Crystal	Symmetry	Theory	Result
TiPd2Pt9	P4/mmm	r²SCAN	bulk resistivity times mean free path along the axis where the product is largest 13.3 ×10⁻¹⁶ Ω m²
Pd2VTe6	C2/m	r2SCAN+rVV10	distance between the nearest palladium and tellurium atoms 2.67 Å; distance between the nearest vanadium and tellurium atoms 2.74 Å
BaNiSn	P2_1/c	r²SCAN	average volume of barium atoms by Bader partitioning 29.0 Å³; average volume of nickel atoms by Bader partitioning 20.1 Å³; average volume of tin atoms by Bader partitioning 33.6 Å³
Ag7Se	Fm-3m	r²SCAN	position of the reflectivity dip 480 nm; R at the reflectance dip 56 %
CsBaTaSe4	P2_1/m	r2SCAN+rVV10	ΔE_f -1.56 eV atom⁻¹
Ag2(NH3)4SO4	P-42_1c	r2SCAN+rVV10	electron density-of-states effective mass 0.85 mₑ; N_c at 300 K 2e+19 cm⁻³; energy difference between the first and second conduction bands 0.88 eV; hole eff. mass 1.3 mₑ; valence-band density-of-states effective mass 3.3 mₑ; hole effective density of states (Nv) at 300 K 1.5e+20 cm⁻³
CaHfBi2	R3m	r2SCAN+rVV10	distance between the nearest hafnium and bismuth atoms 2.97 Å; distance between the nearest calcium and bismuth atoms 3.21 Å
TlMoHCl6	P1	r2SCAN+U+rVV10 shifted to the HSE06 gap	principal refractive index at 589 nm (33° from b) 1.98; 589 nm refractive index along an indicatrix axis inclined at 57° to a 2.33; index of refraction along c at a wavelength of 589 nm 2.53
scheelite-type LuPO4	-	r²SCAN	conduction-band effective mass parallel to the ab plane 1.4 mₑ; c-axis electron effective mass 4.3 mₑ
Li2AuGe	F-43m	r²SCAN	σ_abs/V for a small spherical nanoparticle in water at λ = 400–700 nm 34 μm²/μm³; σ_abs/V for a small spherical nanoparticle in water at λ = 700–1350 nm 3.3 μm²/μm³
Sr3Pd3Zn	C2/m	r²SCAN	4d-projected local density of states at the Fermi level per eV per strontium atom 0.35; 4d-projected local density of states at the Fermi level per eV per palladium atom 0.094; 3d-projected local density of states at the Fermi level per eV per zinc atom 0.005
SrPt3In6	P21/m	r²SCAN	average volume of strontium atoms by Bader partitioning 20.5 Å³; average volume of platinum atoms by Bader partitioning 27.0 Å³; average volume of indium atoms by Bader partitioning 22.1 Å³